{"formula": "Ru₄Ca₃Sr₃O₁₄", "sg": "P1", "xc": "DFT-r2SCAN", "plasma frequency [eV]": 1.70, "rms Fermi velocity [×10⁵ m/s]": 2.93, "resistivity times mean free path [×10⁻¹⁶ Ω m²]": 55.6, "lowest plasma frequency [eV]": 0.19, "highest plasma frequency [eV]": 2.09, "resistivity times mean free path along best axis [×10⁻¹⁶ Ω m²]": 36.5}
{"formula": "GaBa₄ON₃", "sg": "Pbca", "xc": "r²SCAN + SOC", "r2SCAN gap with the coupling [eV]": 1.51}